Calculated properties

We ran PET-MAD-S 1.6 (machine-learned potential) on an As substitutional on S in CCaNa₄S (P6̄m2) (on 1 of 4 sublattice sites) and found that its substitution energy is 2.7 eV.
We ran revPBE on a F substitutional on O in rutile O₂Ti (1-in-16 doping, with -1.2% equibiaxial strain parallel to (001)) and found that its substitution energy is -0.6 eV.
When a Sn substitutional on Sb (site 1 of 2) in AsGa₃Sb₂ (P3m1) (on 1 of 8 sublattice sites) is calculated with PET-OMAD-S (machine-learned potential), the substitution energy is 0.7 eV.
We ran DFT-r2SCAN on an As substitutional on Se (site 2 of 2) in Cd₃SeTe₂ (P3m1) (on 1 of 6 sublattice sites) and found that its substitution energy is 2.0 eV.